{"compound": "an intermediate of the gas-phase ligand exchange Cu(hfac)(cod) + BH3 → CuH(cod) + BH2OC(CF3)(CHC(CF3)(O))", "system": "singlet, with both the old and the new bonds; cod: 1,5-cyclooctadiene, hfac: hexafluoroacetylacetonate", "method": "ωB97X-D3(BJ)", "ΔS with respect to the free reactants at 298 K and 1 bar [J/(mol K)]": -153.0, "length of the additional Cu-B bond between the two reactants [angstrom]": 2.30, "order of the additional copper-boron bond between the two reacting species from Mayer analysis": 0.28, "net Hirshfeld charge on the first reactant moiety [e]": 0.33}